| Crystal | Symmetry | System | Method | Remark | A_iso(²⁹Si) [MHz] | Anisotropic ²⁹Si hyperfine constant b (A∥ = a + 2b) [MHz] |
|---|---|---|---|---|---|---|
| β-Si3N4 | - | vanadium-on-Si substitution, charge -1, spin 1, about Cs symmetry, nucleus: Si with 4 N at 1.68 to 1.74 Å, 3.07 Å from the atom with the most spin | HSE06 | the isotropic part lacks core polarization | -7.46 | -0.78 |
| 3C-SiC | F-43m, cubic | pair made of antisite C on the Si sublattice and a B-on-Si substitution, 3C polytype, charge 0, spin 1/2, about Cs symmetry, nucleus: Si with 4 C at 1.87 to 1.91 Å, 1.91 Å from the atom with the most spin, mean of 2 alike | r²SCAN on HSE06 geometries | the isotropic part lacks core polarization | 30.5 | 0.77 |
| zircon-type HfSiO4 | - | pair made of antisite Si on the Hf sublattice and a B-on-Si substitution, charge 0, spin 1/2, about C1 symmetry, nucleus: Si with 4 O at 1.57 to 1.67 Å, 3.25 Å from the atom with the most spin | r²SCAN on HSE06 geometries | a lower, rearranged state exists; the isotropic part lacks core polarization | 2.02 | -0.42 |
| diamond cubic Si | Fd-3m | interstitial Ti, charge 0, spin 1, about C3v symmetry, nucleus: Si with 4 Si at 2.33 to 2.36 Å, 4.8 Å from the atom with the most spin, mean of 3 alike | DD-PBE0 on HSE06 geometries | the ground state is unsure; the isotropic part lacks core polarization | -14.6 | -0.52 |